DFT results

vdW-DF-cx predicts that TiAgCuAl (P4mm) has an electronic DOS in a window of about ±0.4 eV centered on the Fermi energy of 0.681 states/eV per atom. PET-OMAD-S (machine-learned potential) gives a neutral In vacancy in Au3Ag2In (P-6m2) (24-atom cell, from the pure elements) a formation enthalpy of 0.12 eV.